Simulation summary

Calculations on AgBiZnF6 (P-31c) with r2SCAN yield an elastic shear modulus of 11.2 GPa, an E-modulus of 31.0 GPa, a Poisson's ratio of 0.39, a density of 5.99 g/cm3, a bulk modulus B of 34.0 GPa and a universal anisotropy factor AU of 1.7.
Calculations on ZnMn3N2 (P63/mmc) with r2SCAN yield an elastic shear modulus of 89.3 GPa, an E-modulus of 214 GPa, a Poisson's ratio of 0.20, a density of 6.49 g/cm3, a bulk modulus B of 118 GPa and a universal anisotropy factor AU of 0.00.
With r2SCAN, we obtain for Ca4Ag2Zn (R-3m) an elastic shear modulus of 11.8 GPa, an E-modulus of 31.4 GPa, a Poisson's ratio of 0.33, a density of 3.73 g/cm3, a bulk modulus B of 31.0 GPa and a universal anisotropy factor AU of 0.34.
With r²SCAN+U, we obtain for LaMn3Sc4O12 (Im-3, no. 204) an elastic shear modulus of 95.8 GPa, an E-modulus of 246 GPa, a Poisson's ratio of 0.28, a density of 4.89 g/cm3, a bulk modulus B of 188 GPa and a universal anisotropy factor AU of 0.00.
With r2SCAN, we obtain for CuAg2Au5 (I4/mmm) an elastic shear modulus of 28.0 GPa, an E-modulus of 78.8 GPa, a Poisson's ratio of 0.41, a density of 15.7 g/cm3, a bulk modulus B of 140 GPa and a universal anisotropy factor AU of 0.89.
With r2SCAN, we obtain for CaY2ZrO6 (R3, no. 146) an elastic shear modulus of 64.9 GPa, an E-modulus of 169 GPa, a Poisson's ratio of 0.30, a density of 4.79 g/cm3, a bulk modulus B of 136 GPa and a universal anisotropy factor AU of 0.25.
With r2SCAN, we obtain for PtO (P4_2/mmc, no. 131) an elastic shear modulus of 45.3 GPa, an E-modulus of 127 GPa, a Poisson's ratio of 0.40, a density of 13.6 g/cm3, a bulk modulus B of 205 GPa and a universal anisotropy factor AU of 1.4. In the lab, it shows a density of 14.1 g/cm³ (tetragonal, 298 K).
Calculations on MgHgSe2 (C2/m) with r²SCAN+rVV10 yield an elastic shear modulus of 17.4 GPa, an E-modulus of 44.5 GPa, a Poisson's ratio of 0.28, a density of 6.54 g/cm3, a bulk modulus B of 24.5 GPa and a universal anisotropy factor AU of 3.1.
Calculations on Ti2Cr2AlC3 (P63/mmc) with r2SCAN yield an elastic shear modulus of 142 GPa, an E-modulus of 339 GPa, a Poisson's ratio of 0.19, a density of 4.96 g/cm3, a bulk modulus B of 183 GPa and a universal anisotropy factor AU of 0.04.
Calculations on Ca3CoNb2O9 (P2_1/c, no. 14) with r²SCAN+U yield an elastic shear modulus of 77.6 GPa, an E-modulus of 200 GPa, a Poisson's ratio of 0.29, a density of 4.71 g/cm3, a bulk modulus B of 158 GPa and a universal anisotropy factor AU of 0.08.
Calculations on Ca3Ag6Sn5 (Immm) with r2SCAN yield an elastic shear modulus of 27.1 GPa, an E-modulus of 71.2 GPa, a Poisson's ratio of 0.31, a density of 6.97 g/cm3, a bulk modulus B of 63.5 GPa and a universal anisotropy factor AU of 0.14.
With r2SCAN, we obtain for Sc10Sn3Te3 (P-62m, no. 189) an elastic shear modulus of 44.4 GPa, an E-modulus of 111 GPa, a Poisson's ratio of 0.25, a density of 5.35 g/cm3, a bulk modulus B of 73.6 GPa and a universal anisotropy factor AU of 0.15.
With r²SCAN+rVV10, we obtain for Ba6RhO (P-31m) an elastic shear modulus of 4.8 GPa, an E-modulus of 12.6 GPa, a Poisson's ratio of 0.33, a density of 4.23 g/cm3, a bulk modulus B of 11.5 GPa and a universal anisotropy factor AU of 11.
Calculations on Sr2Zn5Ge3 (P4mm, no. 99) with r2SCAN yield an elastic shear modulus of 41.3 GPa, an E-modulus of 102 GPa, a Poisson's ratio of 0.24, a density of 6.00 g/cm3, a bulk modulus B of 64.6 GPa and a universal anisotropy factor AU of 0.05.
Calculations on Sr2Pd3Sn (R-3m, no. 166) with r2SCAN yield an elastic shear modulus of 25.2 GPa, an E-modulus of 68.3 GPa, a Poisson's ratio of 0.35, a density of 7.71 g/cm3, a bulk modulus B of 76.4 GPa and a universal anisotropy factor AU of 1.1.
Calculations on C13H15ClN2O (P2_1, no. 4) with r²SCAN+rVV10 yield an elastic shear modulus of 6.7 GPa, an E-modulus of 17.3 GPa, a Poisson's ratio of 0.29, a density of 1.46 g/cm3, a bulk modulus B of 13.4 GPa and a universal anisotropy factor AU of 1.9.
Calculations on LiHgPaCl6 (P-31c) with r²SCAN+rVV10 yield an elastic shear modulus of 3.6 GPa, an E-modulus of 9.3 GPa, a Poisson's ratio of 0.29, a density of 3.56 g/cm3, a bulk modulus B of 6.1 GPa and a universal anisotropy factor AU of 2.3.
With r2SCAN, we obtain for MgZn2Rh3O8 (R-3m, no. 166) an elastic shear modulus of 66.5 GPa, an E-modulus of 178 GPa, a Poisson's ratio of 0.34, a density of 6.47 g/cm3, a bulk modulus B of 184 GPa and a universal anisotropy factor AU of 0.21.
With r2SCAN, we obtain for LiMgIrO4 (Imma, no. 74) an elastic shear modulus of 57.3 GPa, an E-modulus of 145 GPa, a Poisson's ratio of 0.27, a density of 6.22 g/cm3, a bulk modulus B of 102 GPa and a universal anisotropy factor AU of 0.51.
With r²SCAN+rVV10, we obtain for SrIr4Bi12 (Im-3, no. 204) an elastic shear modulus of 40.0 GPa, an E-modulus of 104 GPa, a Poisson's ratio of 0.30, a density of 12 g/cm3, a bulk modulus B of 86.9 GPa and a universal anisotropy factor AU of 0.69.
Calculations on BaZnF4 (Cmc2_1, no. 36) with r2SCAN yield an elastic shear modulus of 27.4 GPa, an E-modulus of 71.5 GPa, a Poisson's ratio of 0.31, a density of 5.21 g/cm3, a bulk modulus B of 57.7 GPa and a universal anisotropy factor AU of 0.75.
With r2SCAN, we obtain for rhombohedral CaUO4 an elastic shear modulus of 66.9 GPa, an E-modulus of 175 GPa, a Poisson's ratio of 0.31, a density of 7.44 g/cm3, a bulk modulus B of 154 GPa and a universal anisotropy factor AU of 0.83. In experiments on CaUO4 (R-3m), the density is 7.45 g/cm³.
Calculations on IrPdSi2 (Pmc21) with r2SCAN yield an elastic shear modulus of 91.6 GPa, an E-modulus of 237 GPa, a Poisson's ratio of 0.30, a density of 10.2 g/cm3, a bulk modulus B of 192 GPa and a universal anisotropy factor AU of 0.68.
Calculations on SrAg2GaF8 (P2/m, no. 10) with r2SCAN yield an elastic shear modulus of 11.8 GPa, an E-modulus of 32.5 GPa, a Poisson's ratio of 0.38, a density of 5.13 g/cm3, a bulk modulus B of 32.7 GPa and a universal anisotropy factor AU of 30.